Computed values

Zr$_{6}$CuBi$_{2}$ (space group P-62m) by DFT-r2SCAN -> elastic constant C$_{11}$ 194 GPa, elastic constant C$_{12}$ 79.6 GPa, elastic constant C$_{13}$ 72.3 GPa, elastic constant C$_{33}$ 159 GPa, elastic constant C$_{44}$ 70.3 GPa
Sc6Ru7Ga16 (space group Fm-3m) by DFT-r2SCAN -> Re(ε) at 633 nm -1.0, dielectric loss factor ε″ at 633 nm wavelength 18
TbCo9Si2 (space group I41/amd) by DFT-r2SCAN -> mean Bader effective charge Q$_{B}$ of Tb 1.64 e, mean Bader effective charge Q$_{B}$ of Co -0.22 e, mean Bader effective charge Q$_{B}$ of Si 0.15 e
Zr$_{2}$Au$_{6}$In (space group C2/m) by DFT-r2SCAN -> volume per atom 18.8 Å3/atom
KAg$_{5}$Cl$_{8}$ (space group P-1) by r2SCAN+rVV10 -> m*$_{h}$ (14° off [1−1−1]) 1.1 mₑ, m*$_{h}$ (9° off [01−1]) 4.3 mₑ, hole effective mass at 23° from the a axis 8.8 mₑ
C19H17NO3 (space group P-1) by r2SCAN+rVV10 -> hole effective mass at 8° from the a axis 4.9 mₑ, hole effective mass at 20 degrees from the crystallographic c direction 8.0 mₑ, hole mass 21° off the (010) normal 21 mₑ
K2SeO4 (space group Pnma) by DFT-r2SCAN -> mean Bader effective charge Q$_{B}$ of K 0.88 e, mean Bader effective charge Q$_{B}$ of Se 2.93 e, mean Bader effective charge Q$_{B}$ of O -1.17 e
La$_{6}$SbP$_{2}$Se$_{3}$ (space group C2/m) by r2SCAN+rVV10 -> ħω_p 3.26 eV, r.m.s. Fermi speed 5.50 ×10⁵ m/s, electrical resistivity times electron MFP 26.7 ×10⁻¹⁶ Ω m², smallest intraband plasma frequency 2.86 eV, largest principal plasma frequency 3.46 eV, best-axis ρλ 24.0 ×10⁻¹⁶ Ω m²
CrMnAl (space group P3m1) by DFT-r2SCAN -> volume per atom 14.1 Å3/atom
Hf4Pd7Ga6 (space group Im-3m) by DFT-r2SCAN -> Re(ε) at 633 nm -0.07, dielectric loss factor ε″ at 633 nm wavelength 14
Na2MnTiF8 (space group Cmmm) by r2SCAN+U -> computed E$_{g}$ 1.73 eV
C$_{16}$H$_{10}$Cl$_{4}$O$_{6}$Zn (space group P-1) by r2SCAN+rVV10 -> energy separation between the two highest valence bands 0.01 eV
PbZrO$_{3}$ (PZO) (space group I4/mcm) by r2SCAN shifted to the HSE06 gap -> ordinary-ray index of refraction at a wavelength of 589 nm 2.48, refractive index n in the crystallographic c direction at λ = 589 nm 2.50; vs lab value: PbZrO3 (Pbam): refractive index = 2.2 (at 589 nm, greatest principal value)
NbFeCoZn (space group F-43m) by DFT-r2SCAN -> ħω_p 2.44 eV, r.m.s. Fermi speed 2.59 ×10⁵ m/s, electrical resistivity times electron MFP 23.2 ×10⁻¹⁶ Ω m²
ZrPtZn$_{3}$ (space group P2$_{1}$/m) by DFT-r2SCAN -> ε$_{2}$^inter(3 eV) 14, ε$_{2}$^inter(5 eV) 9.7
Pb$_{2}$TeBr$_{2}$ (space group P-3m1) by r2SCAN+rVV10 -> shortest Pb–Br distance 3.05 angstrom, shortest Pb–Te distance 3.25 angstrom
ZnBiP$_{14}$ (space group Pnma) by DFT-r2SCAN -> enthalpy of formation -0.03 eV/atom
ScAl$_{3}$Ge$_{3}$ (space group R-3) by DFT-r2SCAN -> mean Bader effective charge Q$_{B}$ of Sc 1.60 e, mean Bader effective charge Q$_{B}$ of Al 1.77 e, mean Bader effective charge Q$_{B}$ of Ge -2.31 e
Pb$_{4}$Bi$_{2}$Te$_{7}$ (space group R-3m) by r2SCAN+rVV10 -> Te 5s PDOS per atom integrated over occupied states 1.8, Te 5s-band center vs. VBM (occupied states) -10.76 eV, Te 5p PDOS per atom integrated over occupied states 4.4, Te 5p-band center vs. VBM (occupied states) -2.18 eV
KTl$_{3}$U$_{2}$S$_{6}$ (space group C2/m) by DFT-HSE06 -> computed minimum direct energy gap 1.96 eV
Mg14HfBi (space group P-6m2) by DFT-r2SCAN -> electric field gradient V$_{zz}$ at Hf -2.18 ×10²¹ V/m², Hf quadrupolar asymmetry parameter η$_{Q}$ 0.00, Hf quadrupolar coupling constant C$_{Q}$ (absolute value) 177 MHz, highest ν$_{NQR}$(Hf) 38.0 MHz, electric field gradient V$_{zz}$ at Bi -8.45 ×10²¹ V/m², Bi quadrupolar asymmetry parameter η$_{Q}$ 0.00
Ti$_{4}$AgAu (space group P4/mmm) by DFT-r2SCAN -> elastic shear modulus 54.3 GPa, modulus of elasticity 143 GPa, Poisson's ratio 0.32, density ρ 8.06 g/cc, bulk modulus of elasticity 133 GPa, universal anisotropy factor A$_{U}$ 2.3
YZnSn$_{2}$ (space group P4/nmm) by DFT-r2SCAN -> Sn 5p PDOS per atom integrated over occupied states 2.9, mean energy of the filled tin 5p states measured from the Fermi level -2.69 eV
YScPdAg (space group F-43m) by DFT-r2SCAN -> R(450 nm) 21 %, R(550 nm) 52 %, R(633 nm) 55 %, R(650 nm) 55 %